Computed values

Crystal & Symmetry & Functional & Result \\
\hline
SrNi2Cu & R-3m & DFT (r2SCAN) & Sr 4d PDOS at E$_{F}$ (states/eV/Sr atom) 0.20; Ni 3d PDOS at E$_{F}$ (states/eV/Ni atom) 1.01; Cu 3d PDOS at E$_{F}$ (states/eV/Cu atom) 0.18 \\
MnP-type NiSi & Pnma & DFT (r2SCAN) & Ni 3d PDOS at E$_{F}$ (states/eV/Ni atom) 0.25; Si 3p PDOS at E$_{F}$ (states/eV/Si atom) 0.17 \\
Ba6Bi2PTe & P21/c & r²SCAN+rVV10 & Ba 5d PDOS at E$_{F}$ (states/eV/Ba atom) 0.34; Bi 6s PDOS at E$_{F}$ (states/eV/Bi atom) 0.011; Bi 6p PDOS at E$_{F}$ (states/eV/Bi atom) 0.067; P 3p PDOS at E$_{F}$ (states/eV/P atom) 0.043; Te 5s PDOS at E$_{F}$ (states/eV/Te atom) 0.008; Te 5p PDOS at E$_{F}$ (states/eV/Te atom) 0.039 \\
In$_{2}$Pt$_{3}$ZnZr$_{3}$ & Amm2 & DFT (r2SCAN) & Zr 4d PDOS at E$_{F}$ (states/eV/Zr atom) 0.44; Pt 5d PDOS at E$_{F}$ (states/eV/Pt atom) 0.13; Zn 3d PDOS at E$_{F}$ (states/eV/Zn atom) 0.005; In 5s PDOS at E$_{F}$ (states/eV/In atom) 0.018; In 5p PDOS at E$_{F}$ (states/eV/In atom) 0.30 \\
Ag$_{2}$BaIn$_{2}$Mg$_{2}$ & R$\bar{3}$m & DFT (r2SCAN) & Ba 5d PDOS at E$_{F}$ (states/eV/Ba atom) 0.38; Ag 4d PDOS at E$_{F}$ (states/eV/Ag atom) 0.042; In 5s PDOS at E$_{F}$ (states/eV/In atom) 0.032; In 5p PDOS at E$_{F}$ (states/eV/In atom) 0.74 \\
H$_{4}$HfV$_{2}$ & I4$_{1}$/a & DFT (r2SCAN) & Hf 5d PDOS at E$_{F}$ (states/eV/Hf atom) 0.57; V 3d PDOS at E$_{F}$ (states/eV/V atom) 1.13; H 1s PDOS at E$_{F}$ (states/eV/H atom) 0.010 \\
Bi$_{3}$Te & Pmm2 & r²SCAN+rVV10 & Bi 6s PDOS at E$_{F}$ (states/eV/Bi atom) 0.046; Bi 6p PDOS at E$_{F}$ (states/eV/Bi atom) 0.78; Te 5s PDOS at E$_{F}$ (states/eV/Te atom) 0.085; Te 5p PDOS at E$_{F}$ (states/eV/Te atom) 0.28 \\
Au$_{3}$CuY$_{2}$ & P4mm & DFT (r2SCAN) & Y 4d PDOS at E$_{F}$ (states/eV/Y atom) 0.56; Cu 3d PDOS at E$_{F}$ (states/eV/Cu atom) 0.037; Au 5d PDOS at E$_{F}$ (states/eV/Au atom) 0.034 \\
CaPtZn$_{2}$ & Cmcm & DFT (r2SCAN) & Ca 3d PDOS at E$_{F}$ (states/eV/Ca atom) 0.52; Pt 5d PDOS at E$_{F}$ (states/eV/Pt atom) 0.18; Zn 3d PDOS at E$_{F}$ (states/eV/Zn atom) 0.007 \\
Sr3Mg3Al8 & Immm & DFT (r2SCAN) & Sr 4d PDOS at E$_{F}$ (states/eV/Sr atom) 0.34; Al 3p PDOS at E$_{F}$ (states/eV/Al atom) 0.25 \\
Cu$_{2}$Zr$_{3}$ & I4/mmm & DFT (r2SCAN) & Zr 4d PDOS at E$_{F}$ (states/eV/Zr atom) 0.89; Cu 3d PDOS at E$_{F}$ (states/eV/Cu atom) 0.072 \\
V2CoNi9 & P4/mmm & DFT (r2SCAN) & V 3d PDOS at E$_{F}$ (states/eV/V atom) 0.55; Co 3d PDOS at E$_{F}$ (states/eV/Co atom) 0.96; Ni 3d PDOS at E$_{F}$ (states/eV/Ni atom) 0.25 \\